BeSiN2 [P212121]; hybrid DFT (HSE06); calculated E<sub>g</sub>^dir: 7.21 eV
MgAs<sub>2</sub>O<sub>6</sub> [C2/c]; hybrid DFT (HSE06); calculated E<sub>g</sub>^dir: 5.19 eV; calculated energy gap including spin-orbit interaction: 5.19 eV; D<sub>calc</sub>: 3.85 g/cc; energy above the convex hull of competing phases: 14 meV/atom